First-principles data

[r²SCAN] Al₆P₃AsSb₂ in P3m1, uniaxial [0001] strain of +1% (remark: without LO-TO splitting): maximum zone-center phonon frequency (no LO-TO splitting) = 447 cm⁻¹
[PBEsol] Li₂HgTe₂ in I4/mmm (remark: without LO-TO splitting): maximum zone-center phonon frequency (no LO-TO splitting) = 207 cm⁻¹
[PBEsol] MgLaY in I4mm (remark: without LO-TO splitting): maximum zone-center phonon frequency (no LO-TO splitting) = 219 cm⁻¹
[r2SCAN+D3(BJ)] ZrHf₂Se₄Te₂ in P3m1 (remark: without LO-TO splitting): maximum zone-center phonon frequency (no LO-TO splitting) = 251 cm⁻¹
[HSE06] YNb2Ge2 in I4/mmm (remark: without LO-TO splitting): maximum zone-center phonon frequency (no LO-TO splitting) = 282 cm⁻¹
[PBEsol] CdSiN₂ in I4̄2d, at 6 GPa (remark: without LO-TO splitting): maximum zone-center phonon frequency (no LO-TO splitting) = 928 cm⁻¹
[PBEsol] CdAlSiN₃ in P2₁ (remark: without LO-TO splitting): maximum zone-center phonon frequency (no LO-TO splitting) = 892 cm⁻¹
[r2SCAN+D3(BJ)] CdHfF₆ in Fm3̄m (remark: without LO-TO splitting): maximum zone-center phonon frequency (no LO-TO splitting) = 662 cm⁻¹
[PET-OMat-S (machine-learned potential)] Cr4Pd in Fmmm (remark: without LO-TO splitting): maximum zone-center phonon frequency (no LO-TO splitting) = 301 cm⁻¹
[PBEsol] ScZrTaO₆ in P4₂nm (remark: without LO-TO splitting): maximum zone-center phonon frequency (no LO-TO splitting) = 817 cm⁻¹
[r²SCAN] HfTiN₂O in I4mm, (110) biaxial strain, ε = +0.8% (remark: without LO-TO splitting): maximum zone-center phonon frequency (no LO-TO splitting) = 788 cm⁻¹
[PBEsol] Nb₂Pt₃ in I4/mmm, lattice parameters set to Hf₂Pt₃ values (remark: without LO-TO splitting): maximum zone-center phonon frequency (no LO-TO splitting) = 196 cm⁻¹